DFT results

We ran r²SCAN on a (22-1)-oriented surface of Al10Sr3Si2 (C2/m) and found that its work function is 3.78 eV.
We ran r2SCAN+rVV10 on a (211)-oriented surface of AlTaOs2 (Fm-3m) and found that its work function is 4.36 eV.
When the (001) surface of Ti5Si5Se4S (P4/n) is calculated with r²SCAN, the work function is 5.12 eV.
We ran r²SCAN on the (221) surface of CsCl-type MgPd (Pm-3m) and found that its work function is 3.96 eV.
We ran r²SCAN on a (10-10)-oriented surface of Hf4Ge2N3 (P-3m1) and found that its work function is 3.62 eV.
When a (310)-oriented surface of B2 RuSc is calculated with r²SCAN, the work function is 3.53 eV.
When a (10-10)-oriented surface of CuIr2B (P6_3/mmc) is calculated with r²SCAN, the work function is 5.28 eV.
When a (110)-oriented surface of NiPrGe3 (I4mm) (non-spin-polarized) is calculated with LDA, the work function is 4.24 eV.
We ran r²SCAN on a (10-11)-oriented surface of Ta2Hf3Si3 (P6_3/mcm) and found that its work function is 3.72 eV.
We ran r²SCAN on a (010)-oriented surface of NiCoNbTiSi2 (Pmc2_1) (non-spin-polarized) and found that its work function is 3.84 eV.
When the (001) surface of Y4GeS4 (C2/m) is calculated with r²SCAN, the work function is 4.25 eV.
We ran r²SCAN on a (001)-oriented surface of VInO2 (C2/m) and found that its work function is 3.46 eV.
When a (01-11)-oriented surface of Zn2Ni3Ge4 (P-3m1) (non-spin-polarized) is calculated with r²SCAN, the work function is 4.67 eV.
We ran r2SCAN+rVV10 on a (001)-oriented surface of Ga4CoK (Pmma) (non-spin-polarized) and found that its work function is 1.83 eV.
When the (0001) surface of KC6 (P63/mmc) (another cut) is calculated with r2SCAN+rVV10, the work function is 2.50 eV.
We ran r²SCAN on the (010) surface of MnPd2 (Pnma) and found that its work function is 4.48 eV.
When a (131)-oriented surface of C49 TiSi2 is calculated with r²SCAN, the work function is 4.49 eV. In the lab, TiSi2 (Fddd) shows a work function of 3.95 eV.
We ran r²SCAN on the (011) surface of Ca2NiSi3 (C2221) (no spin) and found that its work function is 3.69 eV.
We ran r²SCAN on a (011)-oriented surface of ordered TiGe0.25Si0.75 (P2_1/m) and found that its work function is 4.11 eV.
When a (110)-oriented surface of TlAg3Mg4 (P4/mmm) is calculated with r²SCAN, the work function is 3.97 eV.
When the (0001) surface of Zr8Ru2N5 (P-3m1) is calculated with r²SCAN, the work function is 4.23 eV.
When a (001)-oriented surface of Ir6Ba2Na3B6 (I4/mmm) (alternative termination) is calculated with r2SCAN+rVV10, the work function is 2.57 eV.
We ran r²SCAN on the (041) surface of AcInGe (Cmcm) and found that its work function is 2.97 eV.
We ran r²SCAN on the (211) surface of MnGa4 (Im-3m) and found that its work function is 4.36 eV.